First-principles data

At the PBEsol level, Ba2CrWNi2As4 in C222 (1 + 1 superlattice) shows a mean distance from W to its 4 nearest neighbours of 2.423 Å.